{"compound": "CH₂ on Ru(0001) with 1.3 cod nm⁻² preadsorbed", "system": "1.59 nm² cell, cod: 1,5-cyclooctadiene", "method": "rev-vdW-DF2", "nearest surface Ru distance from adsorbate C [Å]": 2.07, "nearest surface Ru distance from adsorbate H [Å]": 1.81, "maximum C–H bond distance in the adsorbate [Å]": 1.22}